DFT results

| crystal | symmetry | case | method | result |
|---|---|---|---|---|
| rhombohedral Ti₃Co₇B₂ | R-3m, #166 | - | DFT-PBE | largest atomic moment 0.95 μB; magnetisation 0.00 T; size of the spin polarisation at Fermi level 0.0 %; lead of parallel spins over the best other order -19 meV per magnetic atom |
| orthorhombic LaCuTe | Pnma, #62 | - | DFT-r2SCAN | density 6.59 g/cm³; cohesive energy 4.35 eV/atom; states at Fermi level 0.092 per eV per atom |
| LiBaBr3 | Cmcm | - | AFQMC on cohesion (against r2SCAN) | correction by AFQMC to the cohesive energy 0.08 eV per atom |
| BaPd5Ge3 | Cmcm | - | DFT-r2SCAN | volume 18.8 Å³ per atom |
| Be2GaAsTe2 | P3m1 | - | DFT-HSE06 | calculated least direct gap 2.00 eV |
| monoclinic YAsOSe₂ | P2/c, #13 | - | DFT-r2SCAN | net magnetic moment 0.00 μB per atom |
| orthorhombic Ca₂CuO₃ | Pmmm, #47 | - | DFT-r2SCAN | formation energy -2.40 eV per atom |
| Lu2O2Te | P-3m1 | - | r2SCAN+rVV10 | net magnetic moment 0.00 μB per atom |
| tetragonal K₂SnCl₆ | P4/mnc, #128 | - | DFT-PBE | net magnetic moment 0.00 μB per atom |
| orthorhombic AgP₃H₆ | I2₁2₁2₁, #24 | start: HSE06 | G0W0 from HSE06 | least direct gap by G0W0 from HSE06 3.84 eV; excess of the least direct gap over the band gap by G0W0 from HSE06 0.17 eV |
| tetragonal Mn₂CoH₅ | I4mm, #107 | - | r2SCAN+rVV10 | net magnetic moment 0.00 μB per atom |
| orthorhombic CoRuO₄ | Cmmm, #65 | double counting: fixed, kelvin: 600 | PBEsol+DMFT at 600 K with a fixed double counting, paramagnetic | paramagnet's gap by DMFT 0.0 eV; mass enhancement by DMFT 1.5; electronic heat capacity coefficient γ by DMFT, per formula unit 15.3 mJ/(mol K²); paramagnet's largest lasting local moment along one axis by DMFT 0.6 μB; largest instantaneous local moment along one axis by DMFT 1.71 μB |
| tetragonal Na₂BeSi₅O₁₂ | I-4, #82 | - | DFT-r2SCAN | density 2.48 g/cm³; energy above competing phases 12 meV/atom; cohesive energy 6.06 eV/atom |
| monoclinic Na₅VO₄F₂ | P2₁, #4 | - | DD-r2SCANH | calculated band gap 8.49 eV |
| orthorhombic LiSmB₄O₈ | P2₁2₁2, #18 | - | r2SCAN+rVV10 | density 3.79 g/cm³; energy above competing phases 82 meV/atom |
| tetragonal LiAlSiS₄ | I-4, #82 | - | HSEsol | volume 20.2 Å³ per atom |